non-crystalline In-Zn oxide of metal composition In:Zn = 1:3, O atom (bonded to 1 In and 3 Zn; 3.58 Å from the defect) at interstitial H (charge -1; as a hydroxyl; nearest metals Zn at 2.5 Å, In at 2.5 Å, Zn at 2.6 Å, In at 2.7 Å and Zn at 2.7 Å) by r²SCAN (remark: such values missed their lab check; a learned potential made the glass; it may ionize in a larger cell; metals trap two of the electrons, and in HSE06 such forms are almost never as stable as charge +1) → ¹⁷O NMR quadrupolar coupling parameter C_Q -2.03 MHz, quadrupolar asymmetry 0.64
non-crystalline In-Ga oxide of metal composition In:Ga = 1:5, O atom (bonded to 3 Ga; 2.67 Å from the defect) at an O vacancy (charge +2; the missing O was bonded to 3 Ga; nearest metals Ga at 2.2 Å, Ga at 2.3 Å, Ga at 2.3 Å, Ga at 3.4 Å and In at 3.4 Å) by r²SCAN (remark: such values missed their lab check; a learned potential made the glass) → ¹⁷O NMR quadrupolar coupling parameter C_Q 5.96 MHz, quadrupolar asymmetry 0.58
amorphous In-Ga-Zn oxide (In:Ga:Zn = 2:1:1), O atom (bonded to 1 In, 1 Ga and 1 Zn; 3.79 Å from the defect) at an O vacancy (charge +2; the missing O was bonded to 3 In and 1 Zn; nearest metals In at 2.2 Å, In at 2.4 Å, In at 2.4 Å, Zn at 2.9 Å and Ga at 3.5 Å) by LAK on r2SCAN geometries (remark: such values missed their lab check; a learned potential made the glass; includes a lasting rearrangement of the glass) → ¹⁷O NMR quadrupolar coupling parameter C_Q 4.01 MHz
In-Ga-Zn oxide (amorphous, 3:1:1 metal atomic ratio), O atom (bonded to 1 In, 1 Ga and 1 Zn; to 2 In, 1 Ga and 1 Zn without the defect; 3.05 Å from the defect) at an O vacancy (charge 0; the missing O was bonded to 2 In and 1 Ga; nearest metals In at 1.4 Å, Ga at 1.8 Å, In at 2.9 Å, In at 3.3 Å and Zn at 3.5 Å) by HSE06 on r2SCAN geometries (remark: such values missed their lab check; a learned potential made the glass; includes a lasting rearrangement of the glass) → ¹⁷O NMR quadrupolar coupling parameter C_Q 5.96 MHz
In-Ga-Zn oxide (amorphous, 3:2:1 metal atomic ratio), O atom (bonded to 3 In; 3.18 Å from the defect) at an O vacancy (charge +2; the missing O was bonded to 3 In and 1 Ga; nearest metals In at 2.3 Å, In at 2.4 Å, Ga at 2.4 Å, In at 2.5 Å and Ga at 3.7 Å) by HSE06 on r2SCAN geometries (remark: such values missed their lab check; a learned potential made the glass) → ¹⁷O NMR quadrupolar coupling parameter C_Q 5.14 MHz
InGaZnO4 in the amorphous phase, O atom (bonded to 3 In; 3.09 Å from the defect) at an O vacancy holding one H (charge -1; as H on metal; the missing O was bonded to 3 In and 1 Zn; nearest metals In at 1.7 Å, Zn at 1.7 Å, In at 2.1 Å, In at 2.5 Å and Ga at 3.6 Å) by LAK on r2SCAN geometries (remark: such values missed their lab check; a learned potential made the glass; it may ionize in a larger cell; metals trap two of the electrons, and in HSE06 such forms are almost never as stable as charge +1) → ¹⁷O NMR quadrupolar coupling parameter C_Q 4.45 MHz
In-Ga-Zn oxide (amorphous, 2:3:1 metal atomic ratio), O atom (bonded to 2 Ga and 1 Zn at 1.82 to 1.99 Å), defect-free quenched configuration #5 by r2SCAN with semicore states (remark: such values missed their lab check; a learned potential made the glass) → ¹⁷O NMR quadrupolar coupling parameter C_Q 5.60 MHz
non-crystalline Ga-Zn oxide of metal composition Ga:Zn = 5:1, O atom (bonded to 1 Ga and 2 Zn; 3.17 Å from the defect) at an O vacancy with one H 2.1 Å away (charge -1; as H on metal; the missing O was bonded to 3 Ga; the metals nearest to the vacant site are Ga at 1.5 Å, Ga at 1.6 Å, Ga at 2.1 Å, Ga at 3.2 Å and Zn at 3.3 Å) by LAK on r2SCAN geometries (remark: such values missed their lab check; a learned potential made the glass; metals trap two of the electrons) → ¹⁷O NMR quadrupolar coupling parameter C_Q 4.73 MHz
In-Ga-Zn oxide (amorphous, 1:1:4 metal atomic ratio), O atom (bonded to 2 In and 2 Zn at 1.91 to 2.18 Å), defect-free quenched configuration #5 by r2SCAN with semicore states (remark: such values missed their lab check; a learned potential made the glass; the sign means little, as η is near 1) → ¹⁷O NMR quadrupolar coupling parameter C_Q 2.21 MHz
non-crystalline In-Ga oxide of metal composition In:Ga = 1:2, O atom (bonded to 1 In and 2 Ga at 1.89 to 2.06 Å), defect-free quenched configuration #3 by LAK on r2SCAN geometries (remark: such values missed their lab check; a learned potential made the glass) → ¹⁷O NMR quadrupolar coupling parameter C_Q 4.29 MHz
non-crystalline In-Ga oxide of metal composition In:Ga = 3:1, O atom (bonded to 3 In and 1 Ga; 3.61 Å from the defect) at an O vacancy (charge 0; the missing O was bonded to 3 In and 1 Ga; nearest metals In at 1.7 Å, In at 2.0 Å, Ga at 2.4 Å, In at 2.7 Å and In at 3.6 Å) by LAK on r2SCAN geometries (remark: such values missed their lab check; a learned potential made the glass) → ¹⁷O NMR quadrupolar coupling parameter C_Q -2.85 MHz
amorphous In-Ga oxide (In:Ga = 1:1), O atom (bonded to 2 In and 1 Ga; 3.29 Å from the defect) at an O vacancy with one H 2.1 Å away (charge -1; as H on metal; the missing O was bonded to 2 In and 1 Ga; the metals nearest to the vacant site are Ga at 1.6 Å, In at 2.0 Å, In at 2.2 Å, In at 3.7 Å and Ga at 3.7 Å) by LAK on r2SCAN geometries (remark: such values missed their lab check; a learned potential made the glass; it may ionize in a larger cell; metals trap two of the electrons, and in HSE06 such forms are almost never as stable as charge +1) → ¹⁷O NMR quadrupolar coupling parameter C_Q 3.48 MHz
amorphous In-Zn oxide (In:Zn = 5:1), O atom (neighbours Zn at 2.04 Å (which has 4 O), In at 2.07 Å (5 O), In at 2.16 Å (6 O), In at 2.52 Å (6 O); 2.38 Å from the defect) at an O vacancy (charge +2; the missing O was bonded to 4 In; nearest metals In at 2.4 Å, In at 2.4 Å, In at 2.5 Å, In at 2.6 Å and Zn at 3.7 Å) by LAK on r2SCAN geometries (remark: such values missed their lab check; a learned potential made the glass; the sign means little, as η is near 1) → ¹⁷O NMR quadrupolar coupling parameter C_Q -2.77 MHz, quadrupolar asymmetry 0.91
non-crystalline In-Ga oxide of metal composition In:Ga = 2:1, O atom (bonded to 2 In and 1 Ga; 3.48 Å from the defect) at interstitial H (charge -1; as a hydroxyl; nearest metals Ga at 2.3 Å, Ga at 2.4 Å, In at 2.6 Å, In at 2.8 Å and Ga at 3.0 Å) by r²SCAN (remark: such values missed their lab check; a learned potential made the glass; it may ionize in a larger cell; metals trap two of the electrons, and in HSE06 such forms are almost never as stable as charge +1; includes a lasting rearrangement of the glass) → ¹⁷O NMR quadrupolar coupling parameter C_Q 5.84 MHz, quadrupolar asymmetry 0.86
amorphous Ga2O3, O atom (bonded to 3 Ga; 3.14 Å from the defect) at interstitial H (charge +1; as a hydroxyl; nearest metals Ga at 2.3 Å, Ga at 2.6 Å, Ga at 2.7 Å, Ga at 2.7 Å and Ga at 2.9 Å) by HSE06 on r2SCAN geometries (remark: such values missed their lab check; a learned potential made the glass) → ¹⁷O NMR quadrupolar coupling parameter C_Q 5.19 MHz
non-crystalline Ga-Zn oxide of metal composition Ga:Zn = 1:1, O atom (bonded to 2 Ga and 1 Zn; 3.42 Å from the defect) at interstitial H (charge -1; as H on metal; nearest metals Ga at 1.5 Å, Zn at 2.8 Å, Zn at 2.9 Å, Ga at 3.1 Å and Ga at 3.2 Å) by r²SCAN (remark: such values missed their lab check; a learned potential made the glass; usually not the lowest form at this charge) → ¹⁷O NMR quadrupolar coupling parameter C_Q 6.21 MHz, quadrupolar asymmetry 0.24